Simulation summary

reduced-density amorphous InGaZnO4 (ρ = 5.53 g cm⁻³), O atom (bonded to 1 In and 2 Ga at 1.84 to 2.11 Å), undefected host, quenched structure no. 8
functional: r²SCAN
remark: such values missed their lab check; a learned potential made the glass
quadrupole coupling C_Q of ¹⁷O: 5.33 MHz
field-gradient asymmetry η: 0.19